W4MoS6Te4, P substituting for S (site 2 of 6) in a sheet, 1 in 18 by HISS (remark: doubtful) → electron affinity χ 4.69 eV
HfTi5C3N3 (P4mm), neutral C-on-N antisite (site 3 of 3), 48-atom cell, from the pure elements by MACE-MPA-0 (machine-learned potential) → energy of formation 1.79 eV
Fe$_4$Co (Fmmm) by r2SCAN meta-GGA → V/N 11.5 Å³/atom
CsPbBr$_3$(100) surface (Cmcm), 8.9 Å film by HSE06 hybrid DFT → computed energy gap 3.58 eV
Cu$_3$Nb$_2$O$_8$ (P$\bar{1}$), In$_{Cu}$ defect (site 1 of 2), 1 in 6 by DFT (PBEsol) (remark: not the ground state; doubtful: two programs disagree under PBEsol) → average DOS within approximately ±0.4 eV of the Fermi level 0.263 states/eV per atom, spin polarization P close to the Fermi level -64.55 %, net spin magnetization integrated over the cell 4 μB
Nb$_5$WC$_3$ (P3m1), neutral C$_{i}$ defect, 36-atom cell, from the pure elements by r²SCAN+SOC (remark: doubtful: it includes the strain energy of another functional's geometry) → energy of formation -1.01 eV
KRh$_2$As$_2$(101) surface (I4/mmm), 11.4 Å film by r2SCAN meta-GGA → average DOS within approximately ±0.2 eV of the Fermi level 0.436 states/eV per atom
LaTiSi (P4/nmm) by r2SCAN meta-GGA → V/N 22.7 Å³/atom
ZrSnTe$_4$ (P2/m), two-dimensional (2D) nanosheet, 2 layers by r²SCAN+D3(BJ) → cleavage energy 0.32 J m⁻²
Zr2TiGa2 (P4/mbm), (101) surface, 5.0 Å film by HSE06 hybrid DFT → computed energy gap 0.00 eV
ScAu$_2$Zn(110) surface (Fm$\bar{3}$m), 6.9 Å film by r2SCAN meta-GGA → work function 3.96 eV
Gd$_2$B$_3$C$_2$ (Cmmm) by r2SCAN meta-GGA → average DOS within approximately ±0.2 eV of the Fermi level 0.261 states/eV per atom, spin polarization P close to the Fermi level 5.10 %, largest atomic spin magnetic moment 7.047 μB
Mg4PtSi2 (R-3m), (11-20) surface, 8.8 Å film by r2SCAN meta-GGA → average nearest-neighbor distance 2.540 Å, film thickness measured between the outermost atomic centers 6.718 Å, separation of the closest pair of atoms 2.354 Å
Cd$_4$HgS$_5$ (Imm2) by r2SCAN meta-GGA → average electron effective mass 0.12 m₀
Ba₂LaRuO₆ (R3̄, no. 148), nitrogen atom occupying an oxygen lattice site (N_O), 1-in-18 replacement by r2SCAN meta-GGA (remark: not the ground state) → substitution energy E$_{sub}$ 4.21 eV
Y$_3$O$_4$Br (Cmcm) by CAM-B3LYP → computed largest gap near E$_F$ 8.908 eV, computed energy gap between occupied and unoccupied states 8.908 eV